{"formula": "tetragonal LaScVAsO8", "sg": "I-4m2, #119", "xc": "DFT-LDA", "photon energy at which the absorption coefficient reaches 10 μm⁻¹ [eV]": 3.710, "reflectance at 589 nm [%]": 15.15, "n at 589 nm": 2.275, "optical constant k at λ = 589 nm": 0.000, "n at 193 nm": 2.261, "optical constant k at λ = 193 nm": 1.346}
{"formula": "monoclinic Hf5Sn3B4N4", "sg": "Cm, #8", "xc": "PET-OMat-S (machine-learned potential)", "G_Hill [GPa]": 61.14, "Young's modulus (Voigt–Reuss–Hill average) [GPa]": 153.7, "maximum phonon frequency at Γ (simulation cell) [cm-1]": 869.5, "Poisson's ratio (Voigt–Reuss–Hill average)": 0.257, "polycrystalline longitudinal elastic wave velocity vl [km/s]": 4.443, "transverse elastic wave velocity in the polycrystal [km/s]": 2.540}
{"formula": "FePd2Cu", "sg": "P4/mmm", "case": "neutral O interstitial, 32-atom cell", "xc": "PBEsol+U", "DOS near EF (about ±0.4 eV) [states/eV per atom]": 0.516, "electron spin polarization in an energy window around EF [%]": -49.11, "net spin magnetization integrated over the cell [Bohr magnetons]": 32.44, "largest local spin magnetic moment μ_spin [Bohr magnetons]": 3.631}
{"formula": "monoclinic VTaO4", "sg": "P2/c, #13", "case": "neutral interstitial Ta (Ta_i), 24-atom cell", "xc": "PBEsol+DMFT", "maximum long-time d-shell magnetic moment in the paramagnetic phase [Bohr magnetons]": 2.858, "largest equal-time local magnetic moment of any d shell [Bohr magnetons]": 2.970}
{"formula": "tetragonal PtAu2", "sg": "I4/mmm, #139", "case": "neutral Pt monovacancy (V_Pt), 27-atom cell, Au-rich", "xc": "GGA-PBEsol", "ΔEf [eV]": 0.85}
{"formula": "trigonal Al2PAs", "sg": "P3m1, #156", "case": "neutral P monovacancy (V_P) (site 2 of 4), 64-atom cell", "xc": "DFT-LDA", "remark": "doubtful: the moment doesn't fit the electron count, so bands are partly filled on this k-mesh", "net spin magnetization integrated over the cell [Bohr magnetons]": 0.556, "largest local spin magnetic moment μ_spin [Bohr magnetons]": 0.103}
{"formula": "Sn2Pt2SSe7", "sg": "P1", "case": "neutral S-on-Sn antisite, 36-atom cell", "xc": "GW (G0W0@r²SCAN)", "calculated largest energy gap near the Fermi level [eV]": 1.177, "calculated energy of the lowest unoccupied state relative to the highest occupied state [eV]": 1.177}
{"formula": "orthorhombic V5InBC", "sg": "Imm2, #44", "xc": "r²SCAN+D3(BJ)", "DOS near EF (about ±0.4 eV) [states/eV per atom]": 0.534, "energy of mixing ΔE_mix (reference states: V5InC2 and V5InB2, both in space group Immm) [meV per atom]": -7.792}
{"formula": "monoclinic As2PTe3", "sg": "Cm, #8", "xc": "HSE06+D3(BJ)", "calculated energy gap [eV]": 0.00}
{"formula": "monoclinic TaCl4", "sg": "C2/m, #12", "xc": "rVV10", "calculated energy of the lowest unoccupied state relative to the highest occupied state [eV]": 1.050}
{"formula": "MgIr2Zn6", "case": "(11-20) surface slab, about 7 Å thick ({10-10} on the underlying hexagonal axes)", "xc": "GGA-PBEsol", "unit-cell parameter a [Å]": 4.998, "length of lattice vector b [Å]": 6.826, "mean NN distance [Å]": 2.492, "vertical distance between the top and bottom atoms [Å]": 6.103}
{"formula": "tetragonal YIrSi3", "sg": "I4mm, #107", "case": "(100) face, 4.2 Å film", "xc": "r²SCAN+SOC", "work function [eV]": 4.46}
{"formula": "monoclinic Pd2Au2Ag3", "sg": "C2/m, #12", "case": "(001) face, 12.5 Å film", "xc": "MS-B86bl", "DOS near EF (about ±0.2 eV) [states/eV per atom]": 0.292}
{"formula": "Sc5S6", "sg": "C2/m", "xc": "GGA-PBEsol", "Debye characteristic temperature from elastic data [K]": 521.7}
{"formula": "monoclinic Cs2SnSb2", "sg": "C2/c, #15", "case": "neutral Sn monovacancy (V_Sn), 30-atom cell", "xc": "HSE", "calculated largest energy gap near the Fermi level [eV]": 0.815, "calculated energy of the lowest unoccupied state relative to the highest occupied state [eV]": 0.815}
{"formula": "monoclinic Ru5Rh", "sg": "Cm, #8", "case": "(010) face, 4.0 Å film", "xc": "HSE", "remark": "doubtful: it includes the strain energy of another functional's geometry", "γ_surf [J m-2]": 3.28}
{"formula": "Sn3Ge2S2Se8", "sg": "P-3m1", "case": "Bi substituting for S, 1 in 6", "xc": "rVV10", "unit-cell parameter a [Å]": 3.929, "c-axis length [Å]": 27.92, "doped-site bond distance d_avg, averaged over the 3 nearest neighbours [Å]": 3.094, "per-atom volume change ΔV/V0 [%]": 0.420}
{"formula": "Pb7S5SeTe", "sg": "Cm", "case": "neutral S vacancy (site 3 of 5), 42-atom cell, from the pure elements", "xc": "GGA-PBEsol", "remark": "doubtful: it relaxed to a cell whose proportions differ from the given one's by over 8%", "ΔEf [eV]": 2.13}
{"formula": "tetragonal Sc5Bi4Se", "sg": "I4/mmm, #139", "case": "(110) face, 11.7 Å film", "xc": "GGA-PBEsol", "γ_surf [J m-2]": 0.49}
{"formula": "monoclinic Zr3W3N4", "sg": "C2, #5", "case": "neutral N monovacancy (V_N) (site 1 of 2), 30-atom cell, from the pure elements", "xc": "GGA-PBEsol", "ΔEf [eV]": 2.46}
{"formula": "1T-TiS2", "case": "Na atom occupying a Ti lattice site (Na_Ti), 1 in 9", "xc": "r²SCAN+rVV10", "substitution energy [eV]": 5.55}
{"formula": "monoclinic Zr2TiN2", "sg": "C2/m, #12", "case": "(100) face, 9.2 Å film", "xc": "DFT-LDA", "remark": "doubtful: it includes the strain energy of another functional's geometry", "γ_surf [J m-2]": 2.87}
{"formula": "monoclinic Mg2Cd3STe4", "sg": "Cm, #8", "case": "Be atom occupying a Mg lattice site (Be_Mg), 1 in 6", "xc": "DD-PBE0", "calculated largest energy gap near the Fermi level [eV]": 1.722, "calculated energy of the lowest unoccupied state relative to the highest occupied state [eV]": 1.722}
{"formula": "hexagonal Ta3CN2", "sg": "P-6m2, #187", "case": "Si atom occupying a C lattice site (Si_C), 1 in 8", "xc": "MACE-MPA-0 (machine-learned potential)", "substitution energy [eV]": 2.84}